Calculated properties

r²SCAN predicts that a tin-for-platinum substitution (Sn$_{Pt}$) (site 3 of 4) in β-NbPt$_{3}$ (1 in every 24 substituted) has a mean density of states in a window of roughly ±0.4 eV centred on E$_{F}$ of 0.497 states/eV per atom.

HSE06 predicts that a neutral indium vacancy (V$_{In}$) (site 3 of 5) in La$_{2}$CuIn$_{7}$ in P4mm (30-site supercell) has a mean density of states in a window of roughly ±0.4 eV centred on E$_{F}$ of 0.307 states/eV per atom.

r²SCAN+D3(BJ) gives In$_{3}$GaAl$_{2}$P$_{6}$ in Cm (remark: doubtful: it includes the strain energy of another functional's geometry) a formation enthalpy of -0.50 eV/atom.

HSE12s predicts that a CdHg$_{2}$SeTe$_{2}$(010) slab in Cmc2$_{1}$ (11.7 Å thick film) has a theoretical minimum direct band gap of 1.343 eV.

PBEsol gives Ca$_{2}$MgZnN in P4/mmm a volume per atom of 20.0 Å^3/atom.

LDA predicts that a neutral tin antisite on the sulfur site (Sn$_{S}$) (site 1 of 5) in Mo$_{3}$SnS$_{5}$Se$_{3}$ in P3m1 (36-site supercell) has a net μ$_{spin}$ per cell of 0.000 μB and a largest single-site spin moment (m$_{max}$) of 0.000 μB.

PBEsol predicts that an aluminum-for-tin substitution (Al$_{Sn}$) in SnGe$_{2}$Si$_{2}$ in P$\bar{1}$ (1 in every 6 substituted) has a theoretical ε(lowest unoccupied) − ε(highest occupied) of 0.000 eV.

HSE06 predicts that a neutral nickel vacancy (V$_{Ni}$) in orthorhombic MnNiGe (24-site supercell) has a mean density of states in a window of roughly ±0.4 eV centred on E$_{F}$ of 0.347 states/eV per atom, a degree of spin polarisation around E$_{F}$ of -8.97 %, a net μ$_{spin}$ per cell of 29.23 μB and a largest single-site spin moment (m$_{max}$) of 4.103 μB.

PBEsol predicts that a MgSn$_{2}$Sb$_{2}$(010) slab in Cmc2$_{1}$ (8.6 Å thick film) has an E$_{vac}$ − E$_{VBM}$ of 4.47 eV.

vdW-DF-C09 predicts that an YBiO$_{4}$(010) slab in C2/c (16.6 Å thick film) has a conduction band minimum below the vacuum level of 5.97 eV.

r²SCAN gives a neutral ruthenium vacancy (V$_{Ru}$) (site 2 of 3) in Ti$_{2}$Ru$_{3}$Ir$_{3}$Al$_{4}$ in Imm2 (24-site supercell) a mean density of states in a window of roughly ±0.4 eV centred on E$_{F}$ of 0.225 states/eV per atom.

PBEsol predicts that CrPt$_{5}$ in P4/mmm has a mean density of states in a window of roughly ±0.2 eV centred on E$_{F}$ of 1.239 states/eV per atom, a degree of spin polarisation around E$_{F}$ of 4.36 %, a Voigt–Reuss–Hill shear modulus of 99.10 GPa, a VRH-averaged elastic modulus E of 266.5 GPa, an elastic stiffness c11 of 505.2 GPa and an elastic stiffness c12 of 150.7 GPa.

TM predicts that In$_{4}$GaAlSb$_{6}$ in C2 has a mean density of states in a window of roughly ±0.4 eV centred on E$_{F}$ of 0.405 states/eV per atom.

MS1 predicts that Mg$_{4}$MnNi$_{7}$ in C222$_{1}$ (middle dopant pair) has a mean density of states in a window of roughly ±0.4 eV centred on E$_{F}$ of 0.779 states/eV per atom and a largest single-site spin moment (m$_{max}$) of 3.509 μB.

AM05 gives the (100) surface of Cs2SnBrI3 in Immm (14.4 Å film) (remark: doubtful: it includes the strain energy of another functional's geometry) a surface energy per unit area of 0.08 J m-2.

r²SCAN+D3(BJ) gives a scandium-for-niobium substitution (Sc$_{Nb}$) in 2H-niobium disulphide (doped with 12.5% scandium) an a of 3.362 Å, a c-axis lattice parameter of 11.95 Å, a doped-site bond distance d$_{avg}$, averaged over the 6 nearest neighbours of 2.539 Å and a change in cell volume per atom of 1.775 %.

r²SCAN+rVV10 predicts that a thortveitite-type cobalt(II) pyroarsenate(110) slab (5.0 Å thick film) has a largest single-site spin moment (m$_{max}$) of 2.595 μB.

PET-MAD-S 1.6 (machine-learned potential) gives CaScAuTe$_{3}$ in P2$_{1}$/m a volume per atom of 28.0 Å^3/atom.

HSE06 predicts that a La$_{2}$Rh$_{2}$In$_{3}$(100) slab in C2/m (4.7 Å thick film) has a WF of 2.55 eV.

r²SCAN gives Sc$_{3}$HfTiN$_{4}$ in C2/m a theoretical energy band gap of 0.00 eV.

LDA predicts that an iridium-for-rhodium substitution (Ir$_{Rh}$) in SrRhPF in P4/nmm (1 in every 8 substituted) has a mean density of states in a window of roughly ±0.4 eV centred on E$_{F}$ of 0.457 states/eV per atom.

optB88-vdW predicts that a Ca$_{6}$AuAg(100) slab in I4/mmm (13.0 Å thick film) has a mean density of states in a window of roughly ±0.2 eV centred on E$_{F}$ of 0.945 states/eV per atom.

PBEsol predicts that the (010) facet of osmium ditelluride (OsTe$_{2}$) in Pnnm (9.6 Å thick film) has a surface energy per unit area of 1.28 J m-2.

PET-OMat-S (machine-learned potential) gives a Pb$_{2}$Sn$_{2}$SSe$_{3}$(110) slab in P4mm (6.0 Å thick film) a surface energy per unit area of 0.07 J m-2.